Calculated properties

[G0W0@ωB97X-D3(BJ)//ωB97X-D3(BJ)] gaseous SiF2(OH)2, name: difluorodihydroxysilane (remark: not checked against measurements): IE of occupied level 9, numbered from the top with degenerate levels merged = 20.8 eV, IE of occupied level 10, numbered from the top with degenerate levels merged = 32.7 eV, IE of occupied level 11, numbered from the top with degenerate levels merged = 37.8 eV